{"formula": "copper", "sg": "Fm-3m, No. 225", "case": "interstitial O paired with Mn substituting for Cu, 4.07 Å pair in a 108-site cell, 1 host atom common to both first shells, O–Cu coordination number 6", "xc": "r2SCAN", "remark": "not checked against measurements", "binding energy (positive if they attract) [eV]": 0.021}
{"formula": "ruthenium", "sg": "P6_3/mmc, No. 194", "case": "interstitial H paired with Cu substituting for Ru, 4.27 Å pair in a 96-site cell, 1 host atom common to both first shells, H–Ru coordination number 6", "xc": "r2SCAN", "remark": "not checked against measurements", "binding energy (positive if they attract) [eV]": -0.005}